DFT results

r²SCAN run on Co (space group Fm3̄m), Be_Co, 1 out of 27 finished: substitutional energy = -0.01 eV
r2SCAN+rVV10 run on wurtzite-derived Zn₂PN₃, Se_P, 1 out of 6 finished: substitutional energy = 6.19 eV
PET-MAD-S 1.6 (machine-learned potential) run on A15 Mo3Ge (space group Pm-3n), Bi substituting for Mo, 1 in 24 finished: substitutional energy = 4.39 eV
vdW-DF run on La8 P3 Sb1 Te4 (space group R3̄m), As_P, 1 out of 6 (remark: doubtful: it includes the strain energy of another functional's geometry) finished: substitutional energy = 0.14 eV